Simulation summary

B3LYP-D4/C-PCM predicts that the transition state in the aqueous oxidation of the Si-H bond of Si-H at a corner of a ten-atom cage cut from silicon and capped with H, as on a (111) face (a cluster model of silicon) by H2O2 with HF (3 further explicit waters, etchant at 1 mol/L, its parts already together, one-step oxidation; at this point: Si-O forms, H-O forms, Si-H breaks, O-O breaks and 4 H transfers) has a Si–H(leaving group) distance of 1.548 Å, an imaginary frequency magnitude of 537 cm⁻¹, a length of the forming Si–O bond of 1.880 Å and an attack angle relative to the bond to the leaving group of 63 deg.

LAK on r2SCAN geometries predicts that a Ga atom (bonded to 4 O; 3.81 Å from the defect) at an O vacancy holding one H (charge -1; as H on metal; the missing O was bonded to 1 Ga and 3 Zn; nearest metals Zn at 1.7 Å, Ga at 1.7 Å, Zn at 1.8 Å, Zn at 2.1 Å and Zn at 3.7 Å) in amorphous Ga-Zn mixed oxide with a molar Ga-to-Zn ratio of 1:1 (remark: such values missed their lab check; a learned potential made the glass; it may ionize in a larger cell; metals trap two of the electrons) has a C_Q (e²qQ/h) of ⁷¹Ga of -11.3 MHz.

PBEsol on r2SCAN+rVV10 geometries gives a zero-bias junction of FE Hf0.5Zr0.5O2(001) (Pca2_1) with N-terminated TiN(111) on both sides (8 cation planes thick, ordered alloy, rock-salt TiN strained to fit the film, abrupt single-domain model, polarization counted from cubic fluorite, with 1 O added for each outermost cation at its top interface, at the top electrode) (remark: the same calculation in r2SCAN+rVV10 missed its lab check; an electrode reconstructed; sensitive to spin; includes any change in the interface's bonding) a ΔφBn on switching P from pointing toward the electrode to pointing away from it of 1.37 eV.

PBEsol predicts that Σ3 (112)[1-10] symmetric tilt grain-boundary diffusion of the substitutional Cu–vacancy pair, vacancy on Ru sites, in CsCl-type RuAl (remark: not checked against measurements; a path might leave an antisite behind) has a migration energy barrier in the [11-1] direction of 3.00 eV, a lowest-direction migration energy relative to bulk of 0.05 eV and a migration barrier in the easiest direction minus the bulk's, plus the segregation energy of -0.30 eV.

r2SCAN predicts that Ni at the coincidence interface of Mo(110) with N-terminated wurtzite AlN(000-1) (most stable site, one solute atom per 0.84 nm², matched at 6:5 surface cells, rotated by 19.5°, AlN strained by 1.4% and -0.6%) (remark: an idealized interface, with no sites tried inside the AlN) has a distance from the Ni solute to the nearest Mo atom of 2.47 Å, a distance from the Ni solute to the nearest N atom of 2.70 Å, a distance from the Ni solute to the nearest Al atom of 2.91 Å, a Bader charge of solute Ni of -0.36 e, a Hirshfeld-projected local moment on the Ni impurity atom of 0.00 Bohr magnetons and a volume of the Voronoi polyhedron around the Ni solute of 14.9 Å³.

HSE06 predicts that Zr_S point defect in suspended monolayer 2H-MoS2 (remark: such sites, shapes and spins missed their lab check) has an overall spin moment when the charge is -1 of 1 Bohr magnetons, a d_min(Zr–S) in charge state -1 of 2.61 Å and a q_Bader(Zr), charge state -1 of 1.42 e.

r2SCAN gives a Ga atom (with a share of the trapped electrons; neighbours O at 1.88, 1.89 and 2.01 Å; nearest metal Ga at 2.43 Å; 1.48 Å from the defect) at an O vacancy (charge 0; the missing O was bonded to 3 Ga; nearest metals Ga at 1.5 Å, Ga at 1.6 Å, Ga at 2.6 Å, Ga at 3.5 Å and Zn at 3.5 Å) in amorphous InGaZnO_x (In/Ga/Zn molar ratio 1/4/1) (remark: not checked against measurements; a learned potential made the glass; with the core hole its sign may differ) a Ga 1s XPS binding energy shift (initial-state approximation) referenced to the mean of all Ga sites in the defect-free film of -0.02 eV and a Ga 1s binding energy shift without final-state effects, relative to the same atom in the absence of the defect of -0.09 eV.

r2SCAN predicts that an H atom (neighbours In at 1.92 Å (which has 5 O), In at 2.03 Å (5 O); nearest O at 2.63 and 2.64 Å) at an O vacancy holding two H (charge +2; as one H on metal and a hydroxyl; the missing O was bonded to 3 In and 1 Zn; nearest metals In at 2.1 Å, In at 2.1 Å, Zn at 2.5 Å, In at 2.6 Å and Zn at 3.2 Å) in amorphous InGaZnO_x (In/Ga/Zn molar ratio 2/1/3) (remark: such values missed their lab check, which had only other elements; a learned potential made the glass) has a C_Q (e²qQ/h) of ²H of 0.056 MHz and an EFG asymmetry parameter η of 0.01.

HSEsol predicts that the Sc_Hf–F_O center in m-HfO2 (energetically preferred configuration in each charge state) (remark: the supercell may bias an open shell's anisotropy; not checked against measurements) has a ∂E^f/∂ε_biax, (001) plane, tensile ε > 0, q = -1, EF = VBM of -29 meV/% and a strain coefficient of the formation energy for uniaxial stress along [100], tension positive, charge state q = -1, EF = VBM of -84 meV/%.

r2SCAN predicts that an In atom (neighbours O at 2.07, 2.11, 2.27 and 2.38 Å; H at 1.78 Å; nearest metal Ga at 3.28 Å; 1.65 Å from the defect) at an O vacancy holding one H (charge -1; as H on metal; the missing O was bonded to 2 In and 1 Ga; nearest metals In at 1.6 Å, Ga at 2.4 Å, In at 2.4 Å, Ga at 2.8 Å and Zn at 3.1 Å) in amorphous In-Ga-Zn oxide (In:Ga:Zn = 2:3:1) (remark: such values missed their lab check, which had only other elements; a learned potential made the glass; metals trap two of the electrons, and in HSE06 such forms are almost never as stable as charge +1) has a ¹¹⁵In NMR quadrupolar coupling parameter C_Q of -446 MHz and an EFG asymmetry parameter η of 0.25.

r2SCAN ΔSCF on r2SCAN+rVV10 geometries gives an O atom (bonded to H and C, and to La of the surface; donating an H bond to O) of intact adsorbed MeOH on hydroxylated hexagonal La2O3(0001) with a surface OH concentration of 10.0 × 10¹⁴ cm⁻² (coverage 0.83 × 10¹⁴ cm⁻²) (remark: not checked against measurements; one of several forms of this termination; the surface is metastable, as it has a lower form; a bond of the surface opens; a little less sure, as it converged slowly) an O 1s XPS chemical shift referenced to gaseous methanol (O bonded to H and C) of -2.72 eV and a final-state (screening) part of the O 1s shift (relative to O bonded to H and C in gaseous MeOH) of -2.09 eV.

ωB97M-V//ωB97X-D3(BJ) gives the gas-phase protolysis WHCp2I + HI → WCp2I2 + H2 a quantum tunnelling correction factor at 100 °C from the Eckart model for the highest transition state of 1.2, a quantum tunnelling correction factor at 200 °C from the Eckart model for the highest transition state of 1.1, a quantum tunnelling correction factor at 300 °C from the Eckart model for the highest transition state of 1.1 and a quantum tunnelling correction factor at 400 °C from the Eckart model for the highest transition state of 1.1.

r2SCAN+rVV10 predicts that the removal of one surface atom as AlF3(g) on rearranged form of fluorinated α-Al2O3(1-102), with terminal F and bridging F, after replacing 4.9 O per nm² by 2 F each (lateral cell area of 1.22 nm²) (remark: not checked against measurements; a rebuilt layer, which a real surface needn't reach; an upper bound) has an energy required for removal at the least strongly held site found, any ligands being taken from the surface of 3.74 eV.

r2SCAN gives vacancy-mediated migration of Li in Mo3Si [Pm-3n, cubic] (substituting for Mo, as a complex with a vacant Mo site) a Bader charge on Li in the most stable configuration of 0.85 e, a Li magnetic moment in the lowest-energy configuration of 0 Bohr magnetons, a relaxation volume Ω_rel of the lowest-energy state of -5.6 Å³, a minimum Li-Si distance in the ground state of 2.60 Å and a minimum Li-Mo distance in the ground state of 2.71 Å.

r2SCAN gives an O atom (bonded to 2 In and 2 Zn at 1.97 to 2.11 Å) in amorphous In-Zn mixed oxide with a molar In-to-Zn ratio of 2:1 (quenched structure 7, no defects) (remark: such values missed their lab check; a learned potential made the glass; the sign means little, as η is near 1) a ¹⁷O quadrupole coupling constant (C_Q) of -1.57 MHz and an EFG asymmetry parameter η of 0.95.

r2SCAN with HSE06 band edges gives interstitial Ni in rhombohedral LaAlO3 [R-3c] (remark: not converged with the cell's size; a lower state may be missing; less sure for a partly filled d or f shell; r2SCAN misplaces the host's 4f levels; the carriers may be the host's own; a charge may not be stable; the host's gap may be too narrow) a (3+/2+) defect level above the top of the valence band of 0.46 eV and a (3+/2+) defect level below the bottom of the conduction band of 4.86 eV.

r2SCAN gives a Cu_Zr center in monoclinic ZrO2 [P2_1/c, monoclinic] (remark: this charge state isn't settled) a nearest-neighbour distance dNN of Cu (neighbour: O), charge +3 of 1.79 Å and an off-centre displacement of the Cu atom at charge +3 of 0.89 Å.

LAK on r2SCAN geometries gives an O atom (bonded to 1 In, 1 Ga and 2 Zn; 3.43 Å from the defect) at interstitial H (charge +1; as a hydroxyl; nearest metals Zn at 2.4 Å, Zn at 2.4 Å, Zn at 2.5 Å, Ga at 2.6 Å and Zn at 2.6 Å) in amorphous InGaZnO_x (In/Ga/Zn molar ratio 1/3/6) (remark: such values missed their lab check; a learned potential made the glass) a ¹⁷O quadrupole coupling constant (C_Q) of 2.47 MHz.

optB86b-vdW gives a bilayer of BiTeCl (Cl-Bi-Te from the bottom) on BiTeCl (Te-Bi-Cl from the bottom) sliding from AbC AbC to AbC BcA stacking (sites lettered from the bottom, anions in capitals) (remark: not checked against measurements; sensitive to the choice of valence shells) an interlayer binding energy (in AbC BcA stacking) of 15.58 meV/Å², a sliding barrier out of AbC BcA stacking of 27.48 meV per unit cell, a sliding barrier per area (out of AbC BcA stacking) of 1.768 meV/Å², a sliding barrier starting from the AbC AbC stacking configuration of 22.07 meV per unit cell and a peak interlayer shear stress (out of AbC BcA stacking) of 361 MPa.

HSE06 gives the Sn_Si–Ga_Si center in alpha-quartz SiO2 [P3_221, trigonal] (charge 0, spin 1/2, about C1 symmetry, nucleus: O with 1 Ga at 1.98 Å and 1 Sn at 2.00 Å, with the most spin) an atomic p spin population ρp (PAW sphere) of 0.711 electrons.

RPBE gives AlP [F-43m] (in shear on (111) along [-1-12], other stresses relaxed) a Cauchy shear stress at 21% shear strain of 9.78 GPa and a Cauchy shear stress at 24.5% shear strain of 11.4 GPa.

r2SCAN molecular dynamics gives one impact of a neutral 50 eV Ar atom on clean (110) surface of tungsten (impinging along the normal, 0.1 Å off the middle of the widest gap between top atoms, lateral distances 1.57 Å and 1.73 Å to two W atoms at the top, 0 K slab) (remark: one trajectory, not a mean) a kinetic energy of the reflected argon atom of 9.25 eV, a ratio of outgoing to incoming kinetic energy for scattered argon of 18.5 %, an outgoing angle of the reflected argon atom with respect to the surface normal of 28 deg and a deflection angle of the reflected Ar from its incoming direction of 152 deg.

r2SCAN gives a N_i center in TiRu [Pm-3m, cubic] (NH3 and H2 partial pressures of 1 bar each, compound formation neglected) (remark: not checked against measurements) a log₁₀ ceq (dissolved N atoms per host atom, T = 100 °C) of -4.7 and a log₁₀ ceq (dissolved N atoms per host atom, T = 400 °C) of -2.0.

PBE0-D3(BJ)//ωB97X-D3(BJ) gives gaseous CoCp(thf) (name: (cyclopentadienyl)(tetrahydrofuran)cobalt) (remark: not checked against measurements; the ion is at best metastable; a dipole-bound anion wouldn't show in this basis) an adiabatic electron affinity (AEA) with the anion as a loose complex of fragments of -0.14 eV.